First-principles data

Q: What does rev-vdW-DF2//r2SCAN+rVV10 give for the reaction AsH3(g) → AsH2* + H* (dissociative adsorption; AsH2 goes to the Ga atom and H to the As atom) at two bonded surface atoms (bare Ga and bare As) on clean GaAs(111)A-(2×2) surface (slab model with a 1.66 nm² lateral cell) (remark: not checked against measurements)?
A: The energy of adsorption before reaction, with negative values for bound states is -0.31 eV and the reaction energy relative to the separated reactants is -0.29 eV.

Task: estimate the r2SCAN ΔSCF on HSE06+D3(BJ) geometries result for a Hf atom (bonded to 5 O at 1.92 to 2.17 Å; 2.3 Å from the defect's centre; 6.7 Å into the amorphous HfO2 from the interface) at an O vacancy (charge 0; 5.2 Å into the amorphous HfO2 from the interface) in a stack of amorphous HfO2 on monolayer WS2 (remark: atoms' shifts narrowly missed their lab check; one small model of the interface; the frozen core made Hf's shifts 21% too large in test molecules).
Answer: defect-induced shift in the Hf 4f binding energy of the same atom -0.58 eV